Simulation summary

With r2SCAN, we obtain for Cu2PO4 in P-1, no. 2 an average Bader volume per Cu atom of 12.6 Å3, an average Bader volume per P atom of 2.8 Å3 and an average Bader volume per O atom of 13.4 Å3. Calculations on Ag2Au9Zn in P4/mmm, no. 123 with r2SCAN yield an absorptive part ε_2 of the interband dielectric function averaged from 800 to 2500 nm of 20. Calculations on ZrCu4Al in P6/mmm, no. 191 with r2SCAN yield a ρλ along the worst axis of 11.8 ×10⁻¹⁶ Ω m². Calculations on Ni12RhGe3 in P4/mmm, no. 123 with r2SCAN yield a mean atomic volume of 11.2 Å3/atom. Calculations on Eu4N2HBr in R-3m, no. 166 with r2SCAN yield a nitrogen site moment of -0.22 μ_B. Calculations on MnFeCo14 in Cmmm, no. 65 with r2SCAN yield an electron occupation of the 3d subshell per manganese atom of 5.8, a centre of gravity of the occupied Mn 3d states with respect to the Fermi energy of -2.48 eV, an electron occupation of the 3d subshell per iron atom of 6.7, a centre of gravity of the occupied Fe 3d states with respect to the Fermi energy of -3.33 eV, an electron occupation of the 3d subshell per cobalt atom of 7.7 and a centre of gravity of the occupied Co 3d states with respect to the Fermi energy of -3.21 eV. With r2SCAN, we obtain for Sc2FePt in P4/mmm, no. 123 a logarithmic derivative of the magnetic moment with respect to volume of 1.24 and a bulk modulus (K) of 98.6 GPa. With r2SCAN, we obtain for ZrTi2InC in P4/mmm, no. 123 a formation energy of -0.63 eV/atom. Calculations on LaMgCu5 in Pnma with r2SCAN yield a minimum Cu–Cu interatomic distance of 2.47 Å, a minimum Mg–Cu interatomic distance of 2.73 Å and a minimum La–Cu interatomic distance of 2.94 Å. Calculations on Fr2MoCl6 in Fm-3m with r2SCAN+U+rVV10 yield a hull distance of 0.0 meV atom⁻¹, a theoretical density of 4.52 g/cm^3 and a formation enthalpy with spin-orbit coupling of -1.724 eV/atom. With r2SCAN, we obtain for CsHgPO4 in Pnma, no. 62 an electron occupation of the 5p subshell per cesium atom of 6.0, a cesium 5p band centre (filled states only, valence band top at zero) of -6.19 eV, an electron occupation of the 5d subshell per mercury atom of 9.8, a mercury 5d band centre (filled states only, valence band top at zero) of -5.08 eV, an electron occupation of the 3p subshell per phosphorus atom of 1.1 and a phosphorus 3p band centre (filled states only, valence band top at zero) of -4.67 eV. Calculations on YNiZn in Pnma with r2SCAN yield a volume-specific absorption cross-section σ_abs/V of a small sphere in H₂O (400–700 nm) of 16 μm²/μm³ and a volume-specific absorption cross-section σ_abs/V of a small sphere in H₂O (700–1350 nm) of 4.9 μm²/μm³. Calculations on Ti2Nb6Pt in C2/m with r2SCAN yield a total DOS at the Fermi energy calculated with SOC of 1.09 per eV per atom and a cohesive energy per atom with spin-orbit coupling (SOC) of 6.05 eV/atom. With HSE06, we obtain for CeAuSiH in P-3m1 a theoretical band gap E_g of 0.00 eV. With r2SCAN, we obtain for LaIr2Ga3 in Cmcm, no. 63 a mean atomic volume of 18.3 Å3/atom. Calculations on Bi2Po3 in R-3m, no. 166 with HSE06 yield a theoretical fundamental gap including spin–orbit effects of 0.00 eV.